Simulation summary

Compound & Symmetry & Functional & avg. distance from Cd to its 12 NNs [Å] \\
\hline
orthorhombic Mg$_{2}$CdY$_{3}$Cu$_{3}$ & Amm2, No. 38 & r²SCAN & 3.088 \\
Au4Ag3Cd2 & C2/m & r²SCAN & 2.937 \\